TPSS run on rhombohedral CdZnS2 [#160] finished: calculated band-gap energy = 1.5 eV
GW (G₀W₀@PBE) run on RbNbN2 [R-3m] finished: calculated band-gap energy = 1.3 eV
HSE06@PBE run on MgZnCl4 [I41/amd] finished: calculated band-gap energy = 2.8 eV
PBE0@PBE run on trigonal Cd3S2Se [#156], ε_biax = +0.75% in the (0001) plane finished: calculated band-gap energy = 2.2 eV